Computed values

r2SCAN run on (1 1 1) La₄Rh₃Au surface (Pmm2) finished: surface energy = 0.83 J/m²
r2SCAN+rVV10 run on (1 5 1) TiMoTc surface (Cmcm) finished: surface energy = 3.46 J/m²
r2SCAN+rVV10 run on (1 1 1) Gd₃YO₆ surface (Ia3̄) finished: surface energy = 1.17 J/m²
r2SCAN+rVV10 run on Zr3Ta2Ga3 (P63/mcm), (0001) surface finished: surface energy = 2.55 J/m²